Computed values

formula & space group & case & theory & remark & result & expt. \\
\hline
ordered SrHf$_{0.5}$Ti$_{0.5}$O$_{3}$ & P4/mmm, No. 123 & +4.5% biaxial strain in the (110) plane, other dimensions held & GGA-PBEsol & - & mean distance to the nearest neighbour 2.191 Å; shortest distance from Sr to its first shell of neighbours 2.884 Å; longest distance from Sr to its first shell of neighbours 2.959 Å & - \\
Zr3Zn & Pmm2 & - & GGA-PBE & without LO-TO splitting & highest zone-center phonon frequency 180 cm⁻¹ & - \\
ordered Mg$_{0.5}$Zn$_{0.5}$SiN$_{2}$ & P2$_{1}$, No. 4 & - & PBE0@PBE & - & calculated band gap 5.9 eV & - \\
ordered Hf$_{0.5}$Zr$_{0.5}$B & P4/mmm, No. 123 & - & GGA-PBE & - & volume 14 Å³ per atom & - \\
TiO2 & Fd-3m & -2.25% biaxial strain in the (110) plane, other dimensions held & GGA-PBEsol & - & mean electron effective mass 0.89 electron masses & unstrained TiO2 (anatase, I41/amd): electron mass = 1 m_e (smallest effective mass, slightly oxygen-deficient) \\
PbZnTe$_{2}$ & P$\bar{4}$m2, No. 115 & - & HSE & - & calculated band gap 0.7 eV & - \\
GeBi$_{2}$Sb$_{2}$Se$_{7}$ & P3m1, No. 156 & +4.5% shear strain between [1-100] and [0001] & rev-vdW-DF2 & doubtful: the gap is so narrow that the bands may be crossed or inverted & calculated band gap 0.1 eV & - \\
ordered Sn$_{0.4}$Si$_{0.1}$Ge$_{0.5}$ & Imm2, No. 44 & - & rSCAN & doubtful: it includes the strain energy of another functional's geometry & formation energy 0.1 eV per atom & - \\
ordered Sn$_{1.5}$Ge$_{1.5}$N$_{4}$ & C2, No. 5 & - & r²SCAN & - & volume 13 Å³ per atom & - \\
KAgCl2 & P-3m1 & - & PW91 & - & volume 26 Å³ per atom & - \\
PbO & - & 2D sheet, +1% biaxial strain in its plane & LDA & - & electron affinity 2.4 eV & - \\
MnHg$_{2}$Ga$_{2}$ & Fmmm, No. 69 & - & MACE-MPA-0 (machine-learned potential) & not the ground state & shear modulus (Hill average) 30.71 GPa; Young's modulus (Hill average) 76.24 GPa & - \\
HCoO$_{2}$ & Pmn2$_{1}$, No. 31 & on the lattice of HFeO2 & r²SCAN & - & mean distance to the nearest neighbour 1.426 Å; mean distance from the Co site to its 6 nearest neighbours 2.036 Å & - \\
Na$_{3}$SbAs$_{2}$Cl$_{2}$ & Fmm2, No. 42 & at 3 GPa & GGA-PBEsol & - & lattice constant a 8.992 Å; lattice constant b 11.53 Å; lattice constant c 6.645 Å; density 3.968 g/cm³; mean distance to the nearest neighbour 2.747 Å & - \\
CoAl$_{2}$ & I4/mmm, No. 139 & - & SevenNet-0 (machine-learned potential) & - & formation energy -0.5 eV per atom & - \\
Sr$_{2}$CaTeO$_{6}$ & C2/m, No. 12 & - & GGA-PBEsol & - & formation energy -2.5 eV per atom & - \\